Simulation summary

- HfPdSe4 in P2/m, #10: rev-vdW-DF2 mean distance from the Hf site to its 6 nearest neighbours 2.667 Å
- TiHf2NbO8 in C2/m, #12: GGA-PBE mean distance from the Hf site to its 6 nearest neighbours 2.093 Å